First-principles data

r²SCAN shifted to the HSE06 gap run on layered NbLiO₂ finished: static index of refraction (electronic only) = 2.79, high-frequency dielectric constant = 7.76, index of refraction at 589 nm = 3.13, long-wavelength birefringence = 0.954, refractive-index anisotropy at 589 nm = 1.360, direct absorption edge (α = 1 μm⁻¹) = 2.41 eV
r²SCAN+rVV10 shifted to the HSE06 gap run on Cs2(SH)I (P21/m) finished: static index of refraction (electronic only) = 1.82, high-frequency dielectric constant = 3.30, index of refraction at 589 nm = 1.86, long-wavelength birefringence = 0.035, refractive-index anisotropy at 589 nm = 0.036, Abbe's number = 29
r²SCAN+U shifted to the HSE06 gap run on MoSc₂Na₃O₆ (C2/m) finished: static index of refraction (electronic only) = 1.98, high-frequency dielectric constant = 3.94, index of refraction at 589 nm = 2.04, long-wavelength birefringence = 0.143, refractive-index anisotropy at 589 nm = 0.165, Abbe's number = 24
r²SCAN+rVV10 shifted to the HSE06 gap run on CaMg(HAsO₄)₂·2H₂O (P-1) finished: static index of refraction (electronic only) = 1.62, high-frequency dielectric constant = 2.61, index of refraction at 589 nm = 1.63, long-wavelength birefringence = 0.024, refractive-index anisotropy at 589 nm = 0.024, Abbe's number = 63
r²SCAN shifted to the HSE06 gap run on RhK₂H₂F₈ (P2₁/c) finished: static index of refraction (electronic only) = 1.51, high-frequency dielectric constant = 2.29, index of refraction at 589 nm = 1.54, long-wavelength birefringence = 0.074, refractive-index anisotropy at 589 nm = 0.099, direct absorption edge (α = 1 μm⁻¹) = 2.63 eV
r²SCAN+U shifted to the HSE06 gap run on CrSO₄·3H₂O (Cc) finished: static index of refraction (electronic only) = 1.55, high-frequency dielectric constant = 2.40, index of refraction at 589 nm = 1.56, long-wavelength birefringence = 0.028, refractive-index anisotropy at 589 nm = 0.028, Abbe's number = 78
r²SCAN shifted to the HSE06 gap run on orthorhombic carnegieite AlNaSiO₄ finished: static index of refraction (electronic only) = 1.50, high-frequency dielectric constant = 2.25, index of refraction at 589 nm = 1.51, long-wavelength birefringence = 0.001, refractive-index anisotropy at 589 nm = 0.001, Abbe's number = 75; vs experimental value: AlNaSiO4 (carnegieite): size of the birefringence 0.004 (single crystal, at 589 nm); AlNaSiO4 (nepheline, P63): refractive index 1.537 (at 589 nm)
r²SCAN+U shifted to the HSE06 gap run on IrCoBiO₆ (P4₂nm) finished: static index of refraction (electronic only) = 3.52, high-frequency dielectric constant = 12.4, index of refraction at 589 nm = 3.18, long-wavelength birefringence = 0.684, refractive-index anisotropy at 589 nm = 0.873, direct absorption edge (α = 1 μm⁻¹) = 1.07 eV
r²SCAN+rVV10 shifted to the HSE06 gap run on C₁₆H₁₇NO₄ (P2₁) finished: static index of refraction (electronic only) = 1.69, high-frequency dielectric constant = 2.85, index of refraction at 589 nm = 1.72, long-wavelength birefringence = 0.170, refractive-index anisotropy at 589 nm = 0.184, Abbe's number = 30
r²SCAN+rVV10 shifted to the HSE06 gap run on SnK₃Se₃ (P2₁/c) finished: static index of refraction (electronic only) = 2.14, high-frequency dielectric constant = 4.56, index of refraction at 589 nm = 2.32, long-wavelength birefringence = 0.056, refractive-index anisotropy at 589 nm = 0.052, direct absorption edge (α = 1 μm⁻¹) = 2.59 eV
r²SCAN+rVV10 shifted to the HSE06 gap run on C12H12GdNaO12 (C2221) finished: static index of refraction (electronic only) = 1.68, high-frequency dielectric constant = 2.83, index of refraction at 589 nm = 1.72, long-wavelength birefringence = 0.204, refractive-index anisotropy at 589 nm = 0.242, Abbe's number = 25
r²SCAN shifted to the HSE06 gap run on RbRa2IO6 (R-3) finished: static index of refraction (electronic only) = 1.83, high-frequency dielectric constant = 3.34, index of refraction at 589 nm = 1.85, long-wavelength birefringence = 0.006, refractive-index anisotropy at 589 nm = 0.007, Abbe's number = 49
r²SCAN+rVV10 shifted to the HSE06 gap run on HfCs₄Te₄ (I-42m) finished: static index of refraction (electronic only) = 2.08, high-frequency dielectric constant = 4.31, index of refraction at 589 nm = 2.23, long-wavelength birefringence = 0.012, refractive-index anisotropy at 589 nm = 0.010, Abbe's number = 8.1
r²SCAN shifted to the HSE06 gap with spin–orbit coupling run on NaFr₃Br₄ (Cmmm) finished: static index of refraction (electronic only) = 1.67, high-frequency dielectric constant = 2.79, index of refraction at 589 nm = 1.70, long-wavelength birefringence = 0.002, refractive-index anisotropy at 589 nm = 0.003, Abbe's number = 33
r²SCAN+rVV10 shifted to the HSE06 gap run on C₅H₅BO₄ (P2₁/c) finished: static index of refraction (electronic only) = 1.75, high-frequency dielectric constant = 3.05, index of refraction at 589 nm = 1.80, long-wavelength birefringence = 0.397, refractive-index anisotropy at 589 nm = 0.444, Abbe's number = 17
r²SCAN shifted to the HSE06 gap run on CeOSe (P4/nmm) finished: static index of refraction (electronic only) = 4.42, high-frequency dielectric constant = 19.5, index of refraction at 589 nm = 2.61, long-wavelength birefringence = 0.589, refractive-index anisotropy at 589 nm = 0.205, direct absorption edge (α = 1 μm⁻¹) = 0.62 eV
r²SCAN+U shifted to the HSE06 gap run on YbMnP₂O₈ (P-1) finished: static index of refraction (electronic only) = 1.77, high-frequency dielectric constant = 3.14, index of refraction at 589 nm = 1.81, long-wavelength birefringence = 0.141, refractive-index anisotropy at 589 nm = 0.179, Abbe's number = 20
r²SCAN+rVV10 shifted to the HSE06 gap run on Y2Ag2Te3S (Cm) finished: static index of refraction (electronic only) = 3.02, high-frequency dielectric constant = 9.11, index of refraction at 589 nm = 3.64, long-wavelength birefringence = 0.091, refractive-index anisotropy at 589 nm = 0.165, direct absorption edge (α = 1 μm⁻¹) = 1.80 eV
r²SCAN shifted to the HSE06 gap run on TaBaSbO₆ (P-31c) finished: static index of refraction (electronic only) = 1.86, high-frequency dielectric constant = 3.47, index of refraction at 589 nm = 1.90, long-wavelength birefringence = 0.071, refractive-index anisotropy at 589 nm = 0.079, Abbe's number = 38
r²SCAN+rVV10 shifted to the HSE06 gap run on CuBaKBr₄ (P2₁/m) finished: static index of refraction (electronic only) = 1.82, high-frequency dielectric constant = 3.31, index of refraction at 589 nm = 1.86, long-wavelength birefringence = 0.040, refractive-index anisotropy at 589 nm = 0.044, Abbe's number = 31
r²SCAN+rVV10 shifted to the HSE06 gap run on MoO₅Te (P2₁/c) finished: static index of refraction (electronic only) = 2.27, high-frequency dielectric constant = 5.17, index of refraction at 589 nm = 2.37, long-wavelength birefringence = 0.287, refractive-index anisotropy at 589 nm = 0.336, Abbe's number = 19
r²SCAN shifted to the HSE06 gap run on BeLa₃SbS₇ (P6₃) finished: static index of refraction (electronic only) = 2.68, high-frequency dielectric constant = 7.18, index of refraction at 589 nm = 2.93, long-wavelength birefringence = 0.007, refractive-index anisotropy at 589 nm = 0.013, direct absorption edge (α = 1 μm⁻¹) = 2.59 eV
r²SCAN+rVV10 shifted to the HSE06 gap run on NpCu₂Br₆ (P2₁/c) finished: static index of refraction (electronic only) = 2.09, high-frequency dielectric constant = 4.36, index of refraction at 589 nm = 2.29, long-wavelength birefringence = 0.218, refractive-index anisotropy at 589 nm = 0.414, direct absorption edge (α = 1 μm⁻¹) = 2.33 eV
r²SCAN+rVV10 shifted to the HSE06 gap run on In2S3 (I41md) finished: static index of refraction (electronic only) = 2.17, high-frequency dielectric constant = 4.71, index of refraction at 589 nm = 2.28, long-wavelength birefringence = 0.042, refractive-index anisotropy at 589 nm = 0.038, Abbe's number = 13; vs experimental value: In2S3 (I41/amd): electronic permittivity 6.5; In2S3 (γ, P-3m1): refractive index 3.06 (300 K, As-doped)